Calculated properties

crystal & space group & case & method & result \\
\hline
Ag5Pd2La4(100) surface & P2/m, no. 10 & film 7.4 angstroms in thickness & r²SCAN+SOC & density of states within about 0.2 eV of the Fermi level 0.682 states/eV per atom \\
hexagonal Laves phase ReBe2(10-10) surface & - & film 11.3 angstroms in thickness & TASK & density of states within about 0.2 eV of the Fermi level 0.375 states/eV per atom \\
RhNi4Cu4 & I4/mmm & (110) surface, 10.7 Å film & r²SCAN & density of states within about 0.2 eV of the Fermi level 0.972 states/eV per atom; spin polarisation near the Fermi level -60.13 %; largest spin moment on one atom 0.857 μB \\
AuV8 & I4/mmm, no. 139 & - & vdW-DF3-opt1 & density of states within about 0.2 eV of the Fermi level 1.025 states/eV per atom \\
CoIr4Ru4 & - & slab model of the (100) surface, around 8 Å in thickness, indices relative to the ordered structure's axes, outermost Ir exchanged for Pt & MS-B86bl & density of states within about 0.2 eV of the Fermi level 0.974 states/eV per atom; spin polarisation near the Fermi level -7.35 %; largest spin moment on one atom 1.804 μB \\
Zr2In & P63/mmc & - & LDA (VWN) & density of states within about 0.2 eV of the Fermi level 1.126 states/eV per atom \\
Bi3Y6TeSe2(010) surface & C2/m, no. 12 & film 19.2 angstroms in thickness & GGA-PBEsol & density of states within about 0.2 eV of the Fermi level 0.501 states/eV per atom \\
WNi2 & P6/mmm & - & HISS & density of states within about 0.2 eV of the Fermi level 0.503 states/eV per atom; mean Fermi velocity 6.449 10⁵ m/s \\